First-principles data

Hf₃N₂O₃ (Cmcm, orthorhombic) by DFT (r2SCAN) → ρ 9.099 g/cm3, ⟨dNN⟩ 2.087 Å, lattice parameter along the a axis 4.032 Å, unit-cell parameter b 10.51 Å, lattice parameter c 10.54 Å, average nearest-neighbor distance at the 6-coordinate Hf site 2.137 Å
Ba₃S₂Se (P3̄m1, trigonal) by hybrid DFT (HSE06) → calculated minimum direct band gap 3.182 eV
AgAlSe₂ (silver aluminium diselenide) (P3m1, trigonal), uniaxially strained by +0.75% along [11̄00] by PBE0 → min. optical phonon freq. at Γ (imag. as negative) 37.71 cm-1
Sc₃BiSe₄Te₂ (Cm, monoclinic) by DFT (r2SCAN) (remark: doubtful: it includes the strain energy of another functional's geometry) → heat of formation -1.42 eV atom⁻¹
Ta-Nb-Au compound TaNbAu₃ (Cmcm, orthorhombic) by DFT (r2SCAN) → D(E) averaged from about 0.2 eV below to about 0.2 eV above EF 0.610 states/eV per atom
InGeTe3 (R-3) by rVV10 → mean atomic volume 32.9 Å³/atom
NbZn2 (I4/mmm) by hybrid DFT (HSE06) → calculated energy gap 0.00 eV
Zr-Zn-In-Al compound ZrZnInAl (Pmmm, orthorhombic) by DFT (r2SCAN) → lattice parameter along the a axis 4.131 Å, unit-cell parameter b 4.171 Å, lattice parameter c 4.257 Å, ρ 6.755 g/cm3, ⟨dNN⟩ 2.935 Å
ordered Cs₀.₅Rb₀.₂₅K₀.₂₅F (P2/m, monoclinic) by DFT (PBEsol) → heat of formation -2.66 eV atom⁻¹
CaIn2Bi (C2/m) by DFT-LDA → mean atomic volume 26.1 Å³/atom
Sc-Rh-Ga compound ScRhGa (P6̄m2, hexagonal) by PET-MAD-S 1.6 (machine-learned potential) → min. optical phonon freq. at Γ (imag. as negative) 108.7 cm-1
Hf-Rh-Ni-Cu compound HfRhNiCu (Pmmm, orthorhombic), -0.8% (001) biaxial strain by DFT-LDA → calculated energy gap 0.00 eV
V4NbC4 (I4/m) by hybrid DFT (HSE06) (remark: without LO-TO splitting) → highest phonon wavenumber at q = 0 (without LO–TO splitting) 734 cm-1
ordered CaS₀.₅Se₀.₅ (R3̄m, rhombohedral), -0.75% (0001) biaxial strain by DFT (r2SCAN) (remark: without LO-TO splitting) → highest phonon wavenumber at q = 0 (without LO–TO splitting) 271 cm-1
Rb₂LaBiS₄ (rubidium lanthanum bismuth sulfide) (P2/m, monoclinic) by DFT (PBEsol) → min. optical phonon freq. at Γ (imag. as negative) 39.80 cm-1, mean high-frequency relative permittivity 5.998, directionally averaged long-wavelength refractive index 2.449
Nb4PdIn (P2/m) by DFT (r2SCAN) → D(E) averaged from about 0.4 eV below to about 0.4 eV above EF 0.655 states/eV per atom